When a slab model of the monoclinic HfO2 (-101) surface (P21/c, free-standing, 8 cation layers) (with 5 H2O taken up on each face per 35 Å² cell) is calculated with r²SCAN+rVV10 (remark: not checked against measurements), the E − E_ref (ref.: bulk monoclinic P21/c with isolated H2O at 0 K) is -248.6 meV per cation. We ran r²SCAN+rVV10 on a freestanding Hf0.5Zr0.5O2 membrane with (101) faces and 2 cation layers, derived from the tetragonal P42/nmc polymorph (indexed on a 3.6 × 3.6 × 5.2 Å cell, Hf and Zr in alternate planes, with 4 H2O taken up on each face per 45 Å² cell) (remark: not checked against measurements) and found that its E − E_ref (ref.: bulk monoclinic P21/c with isolated H2O at 0 K) is -134.6 meV per cation and its ΔE_bulk of the parent phase relative to the m-phase (P21/c) is 94.9 meV per cation. When a freestanding ZrO2 membrane with (101) faces and 3 cation layers, derived from the tetragonal P42/nmc polymorph (indexed on a 3.6 × 3.6 × 5.2 Å cell, with 4 H2O taken up on each face per 45 Å² cell) is calculated with r²SCAN+rVV10 (remark: not checked against measurements), the E − E_ref (ref.: bulk monoclinic P21/c with isolated H2O at 0 K) is -83.3 meV per cation and the ΔE_bulk of the parent phase relative to the m-phase (P21/c) is 60.9 meV per cation.